Ag1 Bi1 F4 in I4_1md was studied in BLYP, where its calculated VBM–CBM gap equals 2.96 eV. Within DFT-HSE06, a film, in (110) orientation, of Al5 Cu4 Rh1 (about 9 Å thick ({310} on the underlying cubic axes)) is found to have a calculated VBM–CBM gap of 0.00 eV. Ba2Cu3O5 in Cmmm was studied in DFT-HSE06, where its calculated VBM–CBM gap equals 0.00 eV. A sheet of ScSb3Se4Te2 in Pm (2 layers) was studied in HSE06+D3, where its calculated VBM–CBM gap equals 0.44 eV. H4 Lu1 O4 Sc3 Se4 in Cm was studied in DFT-HSE06, where its calculated VBM–CBM gap equals 2.48 eV. Within DFT-HSE06, the As1 Ga1 In4 Sb4(1 0 0) surface in Imm2 (9.0 Å film) is found to have a calculated VBM–CBM gap of 1.10 eV. the Ge2 Pt2 Zn1(10-10) surface in P-3m1 (11.2 Å film) was studied in HISS, where its calculated VBM–CBM gap equals 0.00 eV. Within HSE03, the Pb3 S4 Sn1(0 1 0) surface in C2/m (8.3 Å film) is found to have a calculated VBM–CBM gap of 1.59 eV. Within DFT-HSE06, Ba1 Hg2 in Imma is found to have a calculated VBM–CBM gap of 0.00 eV. Within WC, In2 N1 Y6 in Fm-3m is found to have a calculated VBM–CBM gap of 0.00 eV. Within DFT-HSE06, the Mo1 P1 Rh1(0 1 0) surface in Pnma (7.8 Å film) is found to have a calculated VBM–CBM gap of 0.00 eV. Within DFT-r2SCAN, Al2 K2 S3 Se1 in P1 is found to have a calculated VBM–CBM gap of 3.85 eV.